First-principles data

Q: What does DFT-r2SCAN give for Mg2AuGaSe4 (space group I-42m)?
A: The volume is 25.3 Å³/atom.

Task: estimate the DFT-r2SCAN result for hexagonal Re3CdGe2 (space group No. 191).
Answer: volume 17.9 Å³/atom

Task: estimate the DFT-PBEsol result for tetragonal Ca3LaY4C16 (space group No. 107).
Answer: volume 14.4 Å³/atom

Q: What does DFT-r2SCAN give for monoclinic Ba6Sn3AlIn2 (space group No. 8)?
A: The volume is 46.1 Å³/atom.

Task: estimate the PET-OMAD-S+D3(BJ) (machine-learned potential) result for tetragonal Cs2SnBr2I2 (space group No. 139).
Answer: volume 42.0 Å³/atom

Task: estimate the DFT-PBEsol result for orthorhombic Sr3PtAl2InSn2 (space group No. 38).
Answer: volume 25.1 Å³/atom

Q: What does PET-MAD-S 1.6 (machine-learned potential) give for cubic Ti4Ru8SnGe3 (space group No. 221)?
A: The volume is 14.2 Å³/atom.

Q: What does DFT-PBEsol give for monoclinic Ba2ZnNAs (space group No. 11)?
A: The volume is 25.2 Å³/atom.